Calculated properties

GGA-PBEsol predicts that TaZrN2 (space group P-62m) (on the lattice of TaNbN2) has a calculated band gap of 0.00 eV.
HISS gives Mg4NiRh (space group Cmmm) (-2% biaxial strain in the (010) plane) a calculated band gap of 0.00 eV.